First-principles data

| formula | functional | energy of formation [eV per atom] |
|---|---|---|
| alpha-gadolinium sesquisulfide | hybrid DFT (HSE06) | -2.3 |
| cubic O$_8$Ti$_3$Zn$_2$ | DFT (r2SCAN) | -2.8 |